{"formula": "Pr₂Mn₃Sb₄S₁₂(1̄31) surface", "sg": "P1̄", "case": "outermost layer S, subsurface PrSb", "xc": "DFT-r2SCAN", "remark": "4f levels left out", "calculated electronic band gap of the surface [eV]": 1.23}
{"formula": "triclinic Ag₂Mo₂O₇(010) surface", "case": "outermost layer O, subsurface O and Ag", "xc": "DFT-r2SCAN", "calculated electronic band gap of the surface [eV]": 2.03}
{"formula": "K₄Ge(P₂S₆)₂(111̄) surface", "sg": "C2/c", "case": "outermost layer S, subsurface half a plane of K, S, S and K", "xc": "r2SCAN+rVV10", "calculated electronic band gap of the surface [eV]": 2.25}
{"formula": "2H-WS₂(0001) surface", "case": "outermost layer S, subsurface W", "xc": "r2SCAN+rVV10", "calculated electronic band gap of the surface [eV]": 1.13}
{"formula": "Ba₃SrBiO₆(011̄2) surface", "sg": "R3̄", "case": "outermost layer half a plane of Ba₂Sr₂, subsurface O", "xc": "DFT-r2SCAN", "calculated electronic band gap of the surface [eV]": 0.77}
{"formula": "LiSr₂Al(CN₂)₄(111̄) surface", "sg": "C2/c", "case": "outermost layer 2 Sr, subsurface N", "xc": "DFT-r2SCAN", "calculated electronic band gap of the surface [eV]": 3.66}
{"formula": "BaLa₂PtO₅(100) surface", "sg": "P4/mbm", "case": "outermost layer La, subsurface 2 O", "xc": "DFT-r2SCAN", "calculated electronic band gap of the surface [eV]": 2.07}
{"formula": "β-TaON", "sg": "P21/c", "case": "(100) surface, ending in O over Ta", "xc": "DFT-r2SCAN", "calculated electronic band gap of the surface [eV]": 2.07}
{"formula": "C₂₈H₂₂CuN₈O₆(010) surface", "sg": "P1̄", "case": "outermost layer half a plane of H, subsurface H", "xc": "r2SCAN+rVV10", "calculated electronic band gap of the surface [eV]": 1.76}
{"formula": "double perovskite Ba₂NiMoO₆(111) surface", "sg": "Fm3̄m", "case": "outermost layer half a plane of Ni, subsurface BaO₃", "xc": "r2SCAN+U", "calculated electronic band gap of the surface [eV]": 2.17}
{"formula": "Ca2Nb2O7", "sg": "P21", "case": "(001) surface, ending in CaO over O", "xc": "DFT-r2SCAN", "calculated electronic band gap of the surface [eV]": 3.60}
{"formula": "La₄Al₂O₉(201̄) surface", "sg": "P2₁/c", "case": "outermost layer AlO₂, subsurface La₄O₅", "xc": "DFT-r2SCAN", "calculated electronic band gap of the surface [eV]": 3.67}
{"formula": "Hg₂GeO₄(111) surface", "sg": "Fddd", "case": "outermost layer Hg, subsurface O", "xc": "DFT-r2SCAN", "calculated electronic band gap of the surface [eV]": 1.11}
{"formula": "C₄H₈K₂N₄NiO₁₀(111̄) surface", "sg": "P2₁/c", "case": "outermost layer K (out of KHO), subsurface O (out of CHON), half a plane of C₂O₂, H₂O₂, ON, KHO, C, CHN (out of CHON), HO (out of KHO) and HO", "xc": "r2SCAN+U+rVV10", "calculated electronic band gap of the surface [eV]": 2.61}
{"formula": "ScPSe₂S₂(010) surface", "sg": "P1̄", "case": "outermost layer Se, subsurface S", "xc": "r2SCAN+rVV10", "calculated electronic band gap of the surface [eV]": 1.62}
{"formula": "Sr₂Si₅N₈(100) surface", "sg": "Pmn2₁", "case": "outermost layer half a plane of Si₂N₄, subsurface Sr₂Si₃N₄", "xc": "DFT-r2SCAN", "calculated electronic band gap of the surface [eV]": 2.69}